[PBEsol on HSE06 geometries] diamond cubic elemental silicon (Fd-3m), (C(Si) + V(Si)) complex, charge -1, spin 1/2, about Cs symmetry, nucleus: Si with 4 Si at 2.36 Å, 5.91 Å from the atom with the most spin, mean of 2 alike: net spin on the atom (in its Voronoi cell) = 0.016 electrons